Relaxed structures from a DFT study of Al(N(CH3)2)3 adsorbed on Al/Sc-terminated Al3Sc(111) precovered with 2.0 (MeCp) per nm²

They can include metastable forms and reference structures, such as a clean host or a free molecule. Learned potentials proposed many of the starting structures, and made any amorphous part.

A slab (Al85C30H46N3Sc28), relaxed in rev-vdW-DF2 with the first 56 atoms held:
192
Lattice="15.3199 0 0 -7.66 13.2674 0 0 0 32.5" pbc="T T F"
Sc 0 0 6
Al 7.66 0 6
Al 2.736 0.948 6
Al 10.396 0.948 6
Sc 5.471 1.895 6
Al 13.131 1.895 6
Al 0.547 2.843 6
Al 8.207 2.843 6
Al 3.283 3.791 6
Sc 10.943 3.791 6
Al -1.641 4.738 6
Al 6.019 4.738 6
Sc 1.094 5.686 6
Al 8.754 5.686 6
Al -3.83 6.634 6
Al 3.83 6.634 6
Al -1.094 7.581 6
Sc 6.566 7.581 6
Al 1.641 8.529 6
Al 9.301 8.529 6
Sc -3.283 9.477 6
Al 4.377 9.477 6
Al -0.547 10.424 6
Al 7.113 10.424 6
Al -5.471 11.372 6
Sc 2.189 11.372 6
Al -2.736 12.32 6
Al 4.924 12.32 6
Al 6.019 0.316 8.364
Al 13.678 0.316 8.364
Al 1.094 1.264 8.364
Sc 8.754 1.264 8.364
Al 3.83 2.211 8.364
Al 11.49 2.211 8.364
Sc -1.094 3.159 8.364
Al 6.566 3.159 8.364
Al 1.641 4.107 8.364
Al 9.301 4.107 8.364
Sc 4.377 5.054 8.364
Al 12.037 5.054 8.364
Al -0.547 6.002 8.364
Al 7.113 6.002 8.364
Al 2.189 6.95 8.364
Sc 9.848 6.95 8.364
Al -2.736 7.897 8.364
Al 4.924 7.897 8.364
Sc 0 8.845 8.364
Al 7.66 8.845 8.364
Al -4.924 9.793 8.364
Al 2.736 9.793 8.364
Al -2.189 10.74 8.364
Sc 5.471 10.74 8.364
Al 0.547 11.688 8.364
Al 8.207 11.688 8.364
Sc -4.377 12.636 8.364
Al 3.283 12.636 8.364
Sc 12.037 0.633 10.733
Al -0.567 1.599 10.746
Sc 2.187 2.528 10.716
Al 12.614 3.459 10.748
Sc 7.663 4.423 10.727
Sc -2.192 6.315 10.73
Sc 3.28 8.224 10.697
Sc 8.751 10.117 10.72
Sc -1.089 12 10.71
Al 4.388 0.644 10.831
Al 7.099 1.579 10.834
Al 9.829 2.491 10.759
Al 4.939 3.456 10.801
Al 0.007 4.434 10.833
Al 2.724 5.387 10.813
Al 10.384 5.414 10.756
Al 5.474 6.35 10.811
Al 0.558 7.248 10.804
Al 8.198 7.274 10.833
Al -4.357 8.229 10.814
Al 6.024 9.15 10.832
Al -1.656 9.171 10.818
Al 1.07 10.072 10.754
Al -3.822 11.053 10.836
Al 3.878 11.056 10.761
Al 6.537 11.985 10.758
Al -5.963 12.946 10.766
Al 1.635 12.989 10.758
Sc 15.308 0.002 13.043
Al 3.335 3.848 13.035
Sc 10.948 3.774 13.042
Al 5.952 4.801 13.041
Sc 2.208 11.379 13.037
Al 0.478 2.758 13.11
Al -1.712 4.651 13.127
Al 8.839 5.67 13.146
Al 3.829 6.61 13.116
Al -1.027 7.644 13.05
Al 9.369 8.49 13.059
Al -0.452 10.42 13.129
Al -2.782 12.367 13.105
Al 0.075 13.257 13.145
Al 2.707 0.909 13.183
Al 8.304 2.809 13.158
Al 11.446 6.588 13.179
Al 1.635 8.57 13.163
Al 4.364 9.541 13.157
Al 7.068 10.511 13.154
Al -5.485 11.437 13.162
Al 10.396 0.943 13.279
Al 13.135 1.897 13.287
Al 4.924 12.32 13.275
Sc 1.044 5.636 13.617
Sc 6.589 7.617 13.649
Sc 5.522 1.928 13.651
Sc -3.265 9.502 13.652
H 1.358 3.15 15.702
H -1.101 4.226 15.696
C 1.137 4.217 15.7
H 4.989 4.305 15.744
C -0.167 4.785 15.693
H 8.963 6.921 15.728
C 6.609 2.758 15.818
C 5.277 3.259 15.766
C 7.933 7.269 15.752
C -3.027 8.285 15.836
C 7.486 8.62 15.818
H -0.896 9.003 15.755
C -1.96 9.222 15.776
H 3.31 2.2 15.945
C 4.393 2.155 15.872
H 7.523 3.349 15.871
C 2.068 5.273 15.904
H 6.819 5.354 15.934
C -0.027 6.185 15.883
C 6.794 6.434 15.859
H -2.945 7.2 15.879
H 2.819 8.089 15.929
H 8.113 9.508 15.853
C -2.518 10.525 15.864
H -1.938 11.441 15.929
H -4.776 12.411 15.863
H 8.664 0.872 16.036
C 5.184 0.981 16.001
C 6.555 1.347 16
C 1.353 6.495 16.031
H -0.843 6.885 16.028
C 5.65 7.267 16.004
C 6.075 8.623 16.013
C -4.234 9.021 15.979
C -3.93 10.406 16.024
H 3.137 5.151 16.056
H 4.235 9.781 16.111
H 5.719 10.753 16.078
H -0.052 12.713 16.11
H 4.637 6.925 16.196
H 10.106 8.595 16.158
H -2.862 13.254 16.195
C 7.708 0.494 16.43
H 1.19 8.624 16.362
H -5.924 11.165 16.364
C 1.914 7.806 16.487
C 5.281 9.815 16.451
C -4.876 11.487 16.453
H 7.777 0.5 17.532
H -4.697 11.746 17.511
H 2.181 7.757 17.557
H 5.271 9.863 17.555
H 9.434 7.014 18.921
H 9.041 5.284 19.084
C 9.5 6.146 19.611
H 10.564 5.915 19.764
H 7.267 7.564 20.023
H 6.889 5.835 20.225
C 7.423 6.691 20.689
N 8.835 6.409 20.875
H -3.913 8.001 20.856
H -2.417 7.055 21.083
C -3.22 7.607 21.613
H 6.936 6.912 21.65
H -2.74 8.473 22.112
Al 9.655 6.39 22.467
N 11.401 6.764 22.565
H 7.328 4.768 22.974
H -2.203 5.658 23.153
C -3.031 6.251 23.592
C 7.564 5.147 23.979
N 8.738 5.999 23.95
H -2.565 7.067 24.181
H 11.747 5.598 24.291
H 6.672 5.685 24.358
H 7.716 4.27 24.641
H 9.966 7.152 25.222
C 9.09 6.489 25.27
H 8.258 7.064 25.724
H 9.329 5.661 25.969

A slab (Al84C24H28Sc28), relaxed in rev-vdW-DF2 with the first 56 atoms held:
164
Lattice="15.3199 0 0 -7.66 13.2674 0 0 0 27.5" pbc="T T F"
Sc 0 0 6
Al 7.66 0 6
Al 2.736 0.948 6
Al 10.396 0.948 6
Sc 5.471 1.895 6
Al 13.131 1.895 6
Al 0.547 2.843 6
Al 8.207 2.843 6
Al 3.283 3.791 6
Sc 10.943 3.791 6
Al -1.641 4.738 6
Al 6.019 4.738 6
Sc 1.094 5.686 6
Al 8.754 5.686 6
Al -3.83 6.634 6
Al 3.83 6.634 6
Al -1.094 7.581 6
Sc 6.566 7.581 6
Al 1.641 8.529 6
Al 9.301 8.529 6
Sc -3.283 9.477 6
Al 4.377 9.477 6
Al -0.547 10.424 6
Al 7.113 10.424 6
Al -5.471 11.372 6
Sc 2.189 11.372 6
Al -2.736 12.32 6
Al 4.924 12.32 6
Al 6.019 0.316 8.364
Al 13.678 0.316 8.364
Al 1.094 1.264 8.364
Sc 8.754 1.264 8.364
Al 3.83 2.211 8.364
Al 11.49 2.211 8.364
Sc -1.094 3.159 8.364
Al 6.566 3.159 8.364
Al 1.641 4.107 8.364
Al 9.301 4.107 8.364
Sc 4.377 5.054 8.364
Al 12.037 5.054 8.364
Al -0.547 6.002 8.364
Al 7.113 6.002 8.364
Al 2.189 6.95 8.364
Sc 9.848 6.95 8.364
Al -2.736 7.897 8.364
Al 4.924 7.897 8.364
Sc 0 8.845 8.364
Al 7.66 8.845 8.364
Al -4.924 9.793 8.364
Al 2.736 9.793 8.364
Al -2.189 10.74 8.364
Sc 5.471 10.74 8.364
Al 0.547 11.688 8.364
Al 8.207 11.688 8.364
Sc -4.377 12.636 8.364
Al 3.283 12.636 8.364
Sc 12.039 0.638 10.73
Al -0.566 1.602 10.745
Sc 2.186 2.528 10.719
Sc 7.662 4.424 10.723
Sc -2.195 6.321 10.729
Sc 3.282 8.223 10.699
Sc 8.75 10.12 10.718
Sc -1.089 12.001 10.709
Al 4.388 0.643 10.833
Al 7.1 1.581 10.833
Al 9.829 2.495 10.758
Al 4.94 3.454 10.797
Al 12.618 3.464 10.753
Al 0.007 4.438 10.838
Al 2.724 5.383 10.811
Al 10.379 5.411 10.75
Al 5.475 6.347 10.81
Al 0.563 7.245 10.799
Al 8.196 7.275 10.826
Al -4.363 8.231 10.811
Al -1.652 9.171 10.821
Al 6.024 9.153 10.828
Al 1.07 10.072 10.753
Al -3.823 11.052 10.83
Al 3.874 11.06 10.755
Al 6.538 11.989 10.755
Al -5.962 12.947 10.765
Al 1.638 12.989 10.752
Sc 15.309 0.005 13.041
Al 3.345 3.84 13.035
Sc 10.946 3.777 13.041
Al 5.957 4.795 13.044
Al -1.009 7.628 13.047
Sc 2.207 11.382 13.035
Al 0.473 2.763 13.109
Al -1.709 4.665 13.139
Al 8.827 5.675 13.147
Al 3.825 6.606 13.102
Al 9.354 8.491 13.054
Al 4.359 9.554 13.141
Al -0.453 10.427 13.124
Al 7.071 10.518 13.145
Al -2.784 12.35 13.099
Al 0.081 13.257 13.136
Al 2.708 0.91 13.182
Al 8.301 2.816 13.155
Al 11.433 6.583 13.153
Al 1.635 8.572 13.167
Al -5.483 11.435 13.166
Al 10.397 0.947 13.27
Al 13.132 1.9 13.287
Al 4.924 12.328 13.267
Sc 1.061 5.643 13.644
Sc 6.571 7.633 13.628
Sc -3.265 9.483 13.617
Sc 5.528 1.911 13.656
H 1.643 3.206 15.695
H -0.905 4.057 15.729
C 1.325 4.245 15.718
C -0.023 4.694 15.736
H -0.906 8.827 15.687
C -1.959 9.089 15.719
C 6.571 2.769 15.835
C 5.204 3.163 15.805
H 4.833 4.182 15.8
H 8.842 6.854 15.774
H -3.015 7.105 15.788
C 7.829 7.252 15.77
C -3.061 8.193 15.763
C 7.454 8.625 15.808
C -2.464 10.41 15.842
C 4.411 1.989 15.891
H 7.436 3.43 15.888
C 2.16 5.38 15.915
H 6.602 5.4 15.933
C -0.007 6.1 15.934
C 6.644 6.479 15.852
H 2.581 8.316 15.899
C -4.237 8.972 15.931
H 8.126 9.48 15.855
H -1.845 11.3 15.929
H -4.668 12.373 15.881
C 5.294 0.88 15.984
H 8.768 1.004 15.985
C 6.631 1.354 15.986
H 3.329 1.942 15.973
C 5.543 7.375 15.952
C 6.041 8.706 15.966
C -3.88 10.343 16.009
H 5.743 10.849 15.986
H 3.237 5.356 16.051
C 1.342 6.531 16.069
H -0.883 6.72 16.093
H 4.506 7.098 16.118
H 10.087 8.579 16.103
H 4.238 9.913 16.088
H 0.133 12.79 16.098
H -2.666 13.121 16.158
C 7.843 0.579 16.402
C 5.295 9.931 16.395
H -5.841 11.156 16.397
C 1.801 7.878 16.543
C -4.783 11.449 16.466
H 0.973 8.599 16.582
H 7.932 0.605 17.503
H 5.321 10.008 17.496
H -4.575 11.692 17.523
H 2.219 7.798 17.562
